Computed values

According to rev-vdW-DF2//r2SCAN+rVV10, the reaction O-H* + SiMe2(nBu)(NMe2) → O-SiMe2(nBu)* + HNMe2 (SiMe2(nBu)(NMe2) = butyl(dimethylamino)dimethylsilane) on methylated amorphous SiO2 with 2.8 Si-CH3/nm² and 1.4 OH/nm² (model of SiOCH) (1.45 nm² cell) (remark: r2SCAN+rVV10 missed its lab check on barriers; one patch of a glass that a learned potential made; the slab may have a lower form) has an activation barrier from the adsorbed state of 0.57 eV and an energy of the transition state with respect to the separated reactants of -0.45 eV.
According to DFT (r2SCAN), an O atom (bonded to 2 In and 1 Ga; 3.42 Å from the defect) at an O vacancy holding one H (charge -1; as H on metal; the missing O was bonded to 1 In and 2 Zn; nearest metals In at 1.7 Å, Zn at 1.8 Å, Zn at 1.9 Å, Zn at 2.5 Å and Zn at 3.2 Å) in amorphous InGaZnO4 of low density (5.24 g/cm³) (remark: not checked against measurements; a learned potential made the glass; metals trap two of the electrons, and in HSE06 such forms are almost never as stable as charge +1; without the cell's charged background, about 0.2 eV higher per unit of positive charge; with the core hole its sign may differ) has an initial-state O 1s binding energy relative to the average for oxygen in the defect-free film of -0.47 eV and an O 1s binding energy shift in the initial-state approximation, relative to the same atom without the defect of -0.32 eV.